DFT results

Calculations on CoNi₄ (space group R-3m, no. 166) with r²SCAN yield a mean αL (1000 K) of 12.6 ppm/K and a mean αL (1300 K) of 12.7 ppm/K.

Calculations on Be2SnGeAs4 (space group I-4) with r²SCAN yield a mean αL (100 K) of 2.2 ppm/K, a mean αL (200 K) of 5.0 ppm/K, a mean αL (300 K) of 6.4 ppm/K, a mean αL (400 K) of 7.1 ppm/K, a mean αL (500 K) of 7.4 ppm/K and a mean αL (700 K) of 7.7 ppm/K.